With r²SCAN-L, we obtain for a neutral missing Ru atom (Va_{Ru}) in Ru1 V7 (space group Im-3m) (32-atom supercell) a density of states N(E) averaged over approximately E_F ± 0.4 eV of 1.372 states/eV per atom.